Computed values

HSE06 gives ClO₂SbSr (P2₁/m) a lattice constant a of 6.929 Å, a lattice constant b of 4.158 Å, a lattice constant c of 7.721 Å, a density of 4.258 g/cm³, a mean distance to the nearest neighbour of 2.271 Å and a β of the conventional cell of 103.9 °.